Calculated properties

Zr-Os compound ZrOs2 (P63/mmc), structure optimized with r2SCAN by LAK -> (ρ₀λ)_a, constant mean free path 20.2 ×10⁻¹⁶ Ω m², product of bulk resistivity and electron mean free path for current along c, with constant mean free path 11.0 ×10⁻¹⁶ Ω m², ρλ product (constant mean free path, from the direction-averaged conductivity) 15.8 ×10⁻¹⁶ Ω m²
hydroxylated (0001) surface of α-Al2O3 at a bridging OH coverage of 15.3 nm⁻², band of the bend of OH bonded to two Al (the lower in wavenumber of 2 such; 2 modes per cell) at the reacting site before the step O-H* + Hf(OMe)4 → O-Hf(OMe)3* + MeOH, cell covering 1.4 square nanometres by r2SCAN+rVV10 (remark: such values missed their lab check in r2SCAN+rVV10; less sure, as it couples to atoms that were held) -> min. harmonic freq. in the band 779 cm-1, maximum harmonic wavenumber among the band's modes 796 cm-1
monoclinic hafnium oxide (P21/c), Hf-site Mn, charge +2, spin 5/2, about C1 symmetry, nucleus: Mn with 6 O at 1.83 to 2.05 Å, part of the defect and with the most spin by r2SCAN on HSE06 geometries -> Voronoi spin population of the atom 2.820 electrons
amorphous InGaZnO4 of low density (5.24 g/cm³), O atom (bonded to 3 Ga at 1.82 to 1.90 Å), defect-free, quenched sample 6 by r2SCAN with semicore states (remark: such values missed their lab check; a learned potential made the glass) -> nuclear quadrupole coupling constant C_Q of ¹⁷O 5.44 MHz